{"formula": "Ag2HgSiSSe3", "sg": "Cm", "case": "Te substituting for S (Te_S), 1/4 substitution", "xc": "MACE-MPA-0 (machine-learned potential)", "ΔE_sub [eV]": 0.50}
{"formula": "K4AuCuAs2", "sg": "C2/m", "case": "Cs substituting for K (Cs_K), 1/16 substitution", "xc": "hybrid DFT (HSE06)", "computed largest energy gap near the Fermi level [eV]": 1.689, "computed energy gap between occupied and unoccupied states [eV]": 1.689}